{"compound": "Ce-Mg-Ni compound CeMg2Ni9", "space_group": "R-3m", "method": "r2SCAN", "formation energy [eV per atom]": -0.24}
{"compound": "Ba-Bi compound Ba2Bi3", "space_group": "Immm", "method": "r2SCAN", "formation energy [eV per atom]": -0.94}